## Mg2ZnO3 in C2/m, -3% biaxial strain in the (001) plane, other dimensions held
DFT (PBEsol) results
strain energy: 24.19 meV per atom
average of the two in-plane principal stresses (tension taken as positive): -14.30 GPa

## antiperovskite Mn3PdN
DFT (PBEsol) results
remark: not the ground state
average DOS within approximately ±0.2 eV of the Fermi level: 0.853 states/eV per atom
spin polarization near the Fermi level: 7.33 %
maximum atom-resolved spin moment: 2.783 μB
G_Hill: 74.63 GPa
Young's modulus (Voigt–Reuss–Hill average): 194.2 GPa
elastic stiffness constant C11: 254.7 GPa

## orthorhombic Sn2Si5Ge7 in Imm2, Imm2 atomic arrangement with 29% mixed pairs
DFT (r2SCAN) results
ΔEf: 0.05 eV per atom

## trigonal MoReS2Se2 in P3m1, at 1.5 gigapascals
optB88-vdW results
average DOS within approximately ±0.2 eV of the Fermi level: 0.578 states/eV per atom

## trigonal GeSi2 in P-3m1, -2.4% (0001) biaxial strain
GFN1-xTB (tight binding) results
volume per atom: 21.9 Å3/atom

## Ta2Al3 in P4/m, on the lattice of Ta2Ga3
PET-OMat-S (machine-learned potential) results
elastic stiffness constant C44: 99.71 GPa

## trigonal AuCuSn2 in P-3m1, +1% (0001) biaxial strain
RPBE results
calculated bandgap energy: 0.00 eV

## B4 magnesium oxide
DFT (PBEsol) results
lowest optical-branch frequency at the BZ center (negative for an imaginary mode): 192.2 cm-1
average high-frequency dielectric constant: 3.010
lab value: MgO (Fm-3m): electronic permittivity = 2.944 (single crystal, 300 K)

## hexagonal Co7Si4 in P-6m2
rSCAN results
average DOS within approximately ±0.4 eV of the Fermi level: 0.772 states/eV per atom
spin polarization near the Fermi level: -44.28 %
maximum atom-resolved spin moment: 1.668 μB

## cubic CePdSn in F-43m
DFT (r2SCAN) results
mass per unit volume: 8.105 g/cc
mean NN distance: 2.897 Å
cell length a: 6.689 Å
average Ce-site bond length (4 nearest neighbors): 2.897 Å

## hexagonal CoMnP in P-62m
DFT (PBEsol) results
ΔEf: -0.69 eV per atom

## WC in F-43m
DFT (LDA) results
mass per unit volume: 12.97 g/cc
mean NN distance: 2.012 Å
cell length a: 4.647 Å
average W-site bond length (4 nearest neighbors): 2.012 Å
lab value: WC (P-6m2): density = 15.7 g/cm³ (pore-free)